Calculated properties

[r²SCAN+D3] PrFe4P12 (No. 204): elastic constant C33 = 361 GPa, elastic constant C44 = 128 GPa, elastic constant C66 = 128 GPa
[vdW-DF-cx] Li (Im-3m): elastic constant C33 = 13.7 GPa, elastic constant C44 = 10.5 GPa, elastic constant C66 = 10.5 GPa; vs lab value: C44 = 10.8 GPa (single crystal)
[r²SCAN+D3] rock salt LaS (No. 225): elastic constant C33 = 212 GPa, elastic constant C44 = 23.5 GPa, elastic constant C66 = 23.5 GPa
[optB88-vdW] bixbyite Sc2O3: elastic constant C33 = 273 GPa, elastic constant C44 = 87.5 GPa, elastic constant C66 = 87.5 GPa
[HSE06+D3] Ti2SnC MAX phase (P63/mmc): elastic constant C33 = 328 GPa, elastic constant C44 = 127 GPa, elastic constant C66 = 112 GPa
[AM05] Be2C (Fm-3m): elastic constant C33 = 577 GPa, elastic constant C44 = 212 GPa, elastic constant C66 = 212 GPa
[r²SCAN+rVV10] Bi2ZnB2O7 (No. 32): elastic constant C33 = 186 GPa, elastic constant C44 = 60.8 GPa, elastic constant C66 = 48.5 GPa
[BLYP] fcc Cu: elastic constant C33 = 144 GPa, elastic constant C44 = 53.5 GPa, elastic constant C66 = 53.5 GPa; vs lab value: C44 = 75.3 GPa (fcc), C66 = 75.2 GPa (single crystal)